First-principles data

1. low quartz (SiO$_2$), interstitial Cu atom next to a C-for-O substitution (Cu$_{\mathrm{i}}$–C$_{\mathrm{O}}$), charge 0, spin 1/2, about C1 symmetry, nucleus: Si with 3 O at 1.63 to 1.65 Å and 1 C at 1.76 Å, 1.76 Å from the atom with the most spin, mean of 2 alike: r²SCAN on HSE06 geometries (remark: the isotropic part lacks core polarization) isotropic ²⁹Si hyperfine coupling a 38.4 MHz, axial ²⁹Si hyperfine coupling b (A∥ = a + 2b) -2.75 MHz
2. amorphous InGaZnO4 of low density (5.53 g/cm³), Zn atom (bonded to 4 O; to 5 O without the defect; 2.18 Å from the defect) at an O vacancy (charge 0; the missing O was bonded to 1 In, 1 Ga and 2 Zn; nearest metals In at 1.9 Å, Zn at 2.0 Å, Zn at 2.2 Å, Ga at 2.3 Å and Zn at 3.6 Å): r²SCAN (remark: not checked against measurements; a learned potential made the glass; with the core hole its sign may differ) initial-state Zn 1s binding-energy shift (relative to its element's mean in the defect-free film) -0.12 eV, initial-state Zn 1s binding-energy shift (relative to the same atom without the defect) 0.11 eV
3. clean Ru(0001), reaction [C5H14NSi]* + Hf(MeCp)2Me(OMe) → Me* + [C5H14NSi]Hf(MeCp)2(OMe)* (Hf(MeCp)2Me(OMe) = methoxo(methyl)bis(methylcyclopentadienyl)hafnium) at a full inhibitor layer of (dimethylamino)trimethylsilane (bound by SiMe3(NMe2) → SiC5H14N* + ½ H2; 1.9 per nm²), 1.57 nm² supercell: rev-vdW-DF2//r²SCAN+rVV10 (remark: not checked against measurements) reaction energy (from the separated reactants to the adsorbed products) 0.53 eV
4. aqueous GeH(GeH$_3$)$_2$–H + F⁻ reaction (Ge–H scission, cluster model of germanium), 2 additional explicit water molecules, 1 M etchant, direct pathway without adduct formation: LC-ωPBE-D3(BJ)/SMD//B3LYP-D4 (remark: this method missed its lab check; the change with temperature is unreliable; ωB97M-V's barriers for Ge and SiGe are far above those from measured etch rates) log10 of the Eyring rate per bond in s⁻¹ (80 °C, 1 mol/L of etchant) -13.9
5. LaCl$_2$ + H⁻ channel of DEA to gaseous LaHCl$_2$: r²SCAN-D4//ωB97X-D3(BJ) (remark: not checked against measurements) thermochemical threshold energy at 0 K 2.12 eV
6. Cu [#225], Mn_Cu-C_i pair, supercell size: 108 sites: RPBE on rescaled r²SCAN geometries (remark: not checked against measurements) binding energy (of the most stable configuration found, positive if they attract) 0.550 eV
7. interstitial H$_2$ molecule in 3:1:1 amorphous In-Ga-Zn oxide (ratio In:Ga:Zn), mean of void-adjacent sites: DD-PBE0 + transition-state theory with r²SCAN prefactors (remark: a learned potential made the glass; not checked against measurements) log10 of the lowest-barrier hop's rate per second (charge 0, from H2 to one H on metal and a hydroxyl, at 100 °C) 5.5, log10 of the lowest-barrier hop's rate per second (charge 0, from H2 to one H on metal and a hydroxyl, at 250 °C) 7.4, log10 of the lowest-barrier hop's rate per second (charge 0, from H2 to one H on metal and a hydroxyl, at 400 °C) 8.4
8. H/Ge(001)-(2×1) (fully covered apart from the reacting sites), band of the symmetric Si-H stretch of SiH3 bonded to Ge (2 modes per cell) at the reacting site after the step Si2H6(g) → SiH3* + SiH3* (at the two atoms of one dimer (bare Ge and bare Ge)), cell area 2.6 nm²: GGA-PBEsol (remark: the product may have lower forms) harmonic wavenumber (intensity-weighted mean) 2126 cm-1
9. 5-layer stack of WS2 in AbA CaC BcB CaC AbA stacking, registry given bottom first, anions in caps: HSE06 on r²SCAN+rVV10 geometries (remark: not checked against measurements) valence band maximum relative to the vacuum above (at Γ) -5.581 eV, share of the valence band maximum on layer 1 from the bottom 8 %, share of the valence band maximum on layer 2 from the bottom 26 %, share of the valence band maximum on layer 3 from the bottom 32 %, share of the valence band maximum on layer 4 from the bottom 26 %, share of the valence band maximum on layer 5 from the bottom 8 %
10. the reaction COOH* → COH* + O* on Mo(111): optB88-vdW//rev-vdW-DF2 (remark: not checked against measurements) reaction energy (each species adsorbed separately) -0.64 eV
11. θ-Al$_2$O$_3$ [#12], W interstitial migration, path: the lowest for long-range travel along one line, charge +2: GGA-PBEsol (remark: a rival form or path lies close; not checked against measurements) migration volume (positive if pressure raises the barrier) -1.4 Å³
12. Ta(NMe2)5 adsorbed on bare bixbyite Y2O3(111), molecular adsorption, coverage 0.52 nm⁻²: ωB97M-V//r²SCAN+rVV10 (remark: not checked against measurements) adsorption energy (negative if bound) -2.55 eV